Simulation summary

| Formula | Symmetry | observed | Theory | Magnon bandwidth from energy mapping [meV] | Weiss temperature θ from a fit to spin-configuration energies [K] | Magnon speed from a fit to the energies of magnetic configurations [km s⁻¹] | Mean-field T_N from exchange constants fitted to magnetic orderings [K] |
|---|---|---|---|---|---|---|---|
| Cl6MnRb2 | Fm-3m | Curie-Weiss temperature = -26 K (K2PtCl6 type) | r2SCAN+U fit to orders | 2 | -16 | 1.4 | 5 |